[rVV10] rhombohedral SrPb2Br6 (R-3m), using the CaPb2Br6 cell parameters: orientationally averaged effective hole mass (harmonic average) = 0.825 m0
[BLYP] cubic Ag3TlHfS4 (P-43m): orientationally averaged effective hole mass (harmonic average) = 0.928 m0, Voigt–Reuss–Hill shear modulus = 7.58 GPa, Hill-averaged Young's modulus = 20.71 GPa, elastic tensor component C11 = 44.11 GPa, elastic tensor component C12 = 16.68 GPa
[r2SCAN] cubic K3SeF (Pm-3m): orientationally averaged effective hole mass (harmonic average) = 0.931 m0, Voigt–Reuss–Hill shear modulus = 16.40 GPa, Hill-averaged Young's modulus = 40.73 GPa, elastic tensor component C11 = 59.44 GPa, elastic tensor component C12 = 9.75 GPa
[LAK] orthorhombic ordered Cs0.5K0.25Rb0.25Mg0.5Cd0.5Sb (Fmm2), uniaxially strained by +1.2% along [100]: orientationally averaged effective hole mass (harmonic average) = 0.412 m0
[r2SCAN] monoclinic aluminium niobate (C2/m), uniaxially strained by -0.75% along [010]: orientationally averaged effective hole mass (harmonic average) = 2.920 m0, elastic strain energy = 0.597 meV per atom, uniaxial normal stress (compression negative) = -2.163 GPa
[HLE16] orthorhombic Ag3NbSeTe3 (Ima2), Cm atomic arrangement with 42% mixed pairs: orientationally averaged effective hole mass (harmonic average) = 0.833 m0
[rVV10] orthorhombic C4H16Cl6N2Pt (Immm) (remark: doubtful): orientationally averaged effective hole mass (harmonic average) = 4.741 m0
[PBEsol] rhombohedral ordered PbCdS1.5Se0.5 (R3m): orientationally averaged effective hole mass (harmonic average) = 0.460 m0
[r2SCAN+D4] monoclinic K2HgSe2 (C2/m): orientationally averaged effective hole mass (harmonic average) = 1.042 m0
[LDA] monoclinic C6H4BBrO2 (C2/c), -2.25% equibiaxial strain in (001) (remark: doubtful): orientationally averaged effective hole mass (harmonic average) = 3.015 m0
[PBEsol] tetragonal Cs5AuO2S (P4/mmm) (remark: doubtful): orientationally averaged effective hole mass (harmonic average) = 1.671 m0
[PBEsol] rutile stannic oxide (P4_2/mnm), +3% equibiaxial strain in (100): orientationally averaged effective hole mass (harmonic average) = 2.772 m0, elastic strain energy = 17.07 meV per atom, mean biaxial stress (tension positive) = 7.390 GPa
[PBEsol] monoclinic ordered NaAl0.5Ga0.5Te2 (Pc): orientationally averaged effective hole mass (harmonic average) = 0.407 m0
[r2SCAN+rVV10] Pb3Sb2O8 (C2/m), +3% biaxial strain in the (001) plane: orientationally averaged effective hole mass (harmonic average) = 1.432 m0, elastic strain energy = 5.966 meV per atom, mean biaxial stress (tension positive) = 2.105 GPa
[GLLB-SC] zincblende boron phosphide: orientationally averaged effective hole mass (harmonic average) = 0.282 m0
[rVV10] triclinic C8H5ClP4 (P-1): orientationally averaged effective hole mass (harmonic average) = 1.777 m0